second transition state in the aqueous cleavage of the B-O bond of B(OH)2-OSi(OH)3 (a cluster model of borosilicate glass) by F⁻, no further explicit waters, etchant at 1 mol/L, associative path; at this point: B-O breaks by ωB97M-V/SMD//B3LYP-D4 -> B-O Wiberg bond order (bond to the leaving group) 0.13, intrinsic atomic orbital charge on the central B 1.02 e, intrinsic atomic orbital charge on the leaving O -1.17 e
wurtzite aluminium nitride (#186), Au-for-Al substitution, charge 0, spin 1, about C1 symmetry, nucleus: Au with 4 N at 2.11 to 2.18 Å, part of the defect and with the most spin by HSE06 hybrid DFT -> net spin on the atom (in its Voronoi cell) 0.627 electrons, net s spin on the atom (in its PAW sphere) -0.019 electrons, net p spin on the atom (in its PAW sphere) 0.082 electrons, net d spin on the atom (in its PAW sphere) 0.524 electrons
beta-Ga2O3 (C2/m), Li on Ga's site next to Si on Ga's site, charge -1, at a 4-fold site of Ga and a 6-fold site of Ga, C1 symmetry, atom: the defect's Si, with 4 O as neighbours by r2SCAN meta-GGA -> single-atom (Einstein) wavenumber (stiffest axis, with all other atoms held) 698 cm-1, single-atom (Einstein) wavenumber (middle axis, with all other atoms held) 621 cm-1, single-atom (Einstein) wavenumber (softest axis, with all other atoms held) 596 cm-1
a-InGaZnO (In:Ga:Zn = 5:1:3), O vacancy holding one H (charge 0; as H on metal; the missing O was bonded to 2 In and 2 Zn; nearest metals Zn at 2.0 Å, In at 2.1 Å, In at 2.1 Å, Zn at 3.2 Å and Zn at 3.5 Å) by r2SCAN meta-GGA (remark: not checked against measurements; a learned potential made the glass; it may ionize in a larger cell; this form is never the stable one in HSE06) -> standard deviation of the whole ESR pattern from In, Ga and H hyperfine splittings 354.2 mT, standard deviation of the whole ESR pattern from In, Ga and H hyperfine splittings (without the nucleus that adds most) 120.1 mT, participation ratio of the spin (as a share of a cell of about 170 atoms) 0.055
ordered Hf0.5Zr0.5O2 (#7), complex formed by an Y-for-Zr substitution and an Y-for-Zr substitution, ordered alloy, lowest-energy configuration for each charge state by r2SCAN meta-GGA (remark: the pair may not be bound; not checked against measurements) -> relaxation volume (charge -2, Fermi level at the valence band top) 13.9 Å³, relaxation volume (charge -2, Fermi level at the conduction band bottom) 9.8 Å³, slope of the formation energy with tensile biaxial strain in the (001) plane (charge -2, Fermi level at the valence band top) -217 meV/%, slope of the formation energy with tensile strain under uniaxial stress along [100] (charge -2, Fermi level at the valence band top) -11 meV/%
the reaction Ir(CH2CHCH2)3* → Ir(CH2CHCH2)2(CH2CCH2)* + H* on Ir(211) precovered with 7.7 CO per nm², 1.82 nm² cell by harmonic transition-state theory on RPBE//rev-vdW-DF2 (remark: may be too fast, as any rise to the separated fragments isn't counted; the reactant is unbound in this method, so this means little) -> log10 of the forward rate constant in s⁻¹ (200 °C) 1.5, log10 of the forward rate constant in s⁻¹ (300 °C) 3.5, log10 of the forward rate constant in s⁻¹ (400 °C) 4.9
oxygen vacancy in amorphous indium–gallium–zinc oxide (In:Ga:Zn atomic ratio 2:1:2) by DD-PBE0 + transition-state theory with r2SCAN prefactors (remark: a learned potential made the glass; not checked against measurements) -> standard deviation over samples of the activation energy of the defect's diffusivity (charge +2, 100 to 400 °C) 0.10 eV
protonolysis reaction Ti(CH3)Cl3 + (CH3)2NNH2 → Ti(CH3N(CH3)NH)(CH3)Cl2 + HCl in the gas phase by transition-state theory with Eckart tunneling on r2SCAN-D4//ωB97X-D3(BJ) (remark: the same calculation in ωB97M-V missed its lab check on rates) -> log10 of the rate constant in cm³ molecule⁻¹ s⁻¹ (100 °C, high-pressure limit) -18.2, log10 of the rate constant in cm³ molecule⁻¹ s⁻¹ (200 °C, high-pressure limit) -17.7, log10 of the rate constant in cm³ molecule⁻¹ s⁻¹ (300 °C, high-pressure limit) -17.3, log10 of the rate constant in cm³ molecule⁻¹ s⁻¹ (400 °C, high-pressure limit) -17.1
an adlayer of EtCp on Al-terminated Ni2Al3(10-11), 1.93 nm² cell by rev-vdW-DF2 -> work function (0.5 per nm²) 3.74 eV, mean Bader charge per adsorbate (0.5 per nm²) -1.92 e, work function (1.0 per nm²) 3.67 eV, mean Bader charge per adsorbate (1.0 per nm²) -1.91 e, work function (1.6 per nm²) 3.46 eV, mean Bader charge per adsorbate (1.6 per nm²) -1.98 e
Al7BN8 (#8), C-for-B substitution, ordered alloy by HSE06 hybrid DFT (remark: the host's gap may be too narrow; this method missed its lab check) -> transition level above valence band (0/-2) 3.86 eV, transition level below conduction band (0/-2) 1.18 eV
bulk solid AlF3 (R-3c), etch reaction AlF3(s) + Htfac(g) → AlF2(tfac)(g) + HF(g) (tfac = trifluoroacetylacetonate) by ωB97M-V//r2SCAN+rVV10 (remark: only r2SCAN+rVV10 has a lab check's verdict) -> overall reaction energy per atom removed 2.20 eV
zircon (ZrSiO4), complex formed by a P-for-Si substitution and a vacant Si site, charge state 0, Cs symmetry by PBEsol at r2SCAN's lattice -> mean distance from P to 4 O neighbours (for the defect's P) 1.551 Å, bond length O-O (at the defect) 1.312 Å